1. zirconium diselenide (ZrSe2), two-dimensional crystal, uniaxially strained in-plane by +1.5%, normal to a shortest lattice vector: GFN1-xTB (tight binding) (remark: without LO-TO splitting) highest optical phonon frequency at Γ 204 cm⁻¹
2. RbKBi2O4 [C2]: PBE+D4 enthalpy of formation -1.34 eV per atom
3. In5GaAs6 [Cm], ε_biax = +3.6% in the (001) plane: AM05 cell volume per atom 29.2 Å3/atom
4. ordered Sn0.25Si0.75 [P3m1], +2.4% [1-100] uniaxial strain: DFT-HSE06 computed bandgap 0.37 eV
5. MnHfO3 [R3c], ε_biax = +1.5% in the (0001) plane, all other strains zero: DFT-PBE electron band mass 0.82 m_0
6. CaSrTi2O6 [P4/mmm]: mBJ computed Eg^dir 2.961 eV
7. BaCa4Si3 [P4/mmm]: DFT-PBE mean density of states in a window of roughly ±0.2 eV centred on EF 0.632 states/eV per atom, isotropic shear modulus μ (Hill approximation) 24.19 GPa, E_Hill 59.55 GPa, C11 63.27 GPa, C12 22.82 GPa, C13 20.85 GPa
8. 4H-silicon carbide, ε_biax = +2.25% in the (0001) plane, all other strains zero: PET-OMat-S (machine-learned potential) total energy per atom referenced to zero strain 18.35 meV per atom, mean in-plane stress σ∥ (positive = tensile) 11.79 GPa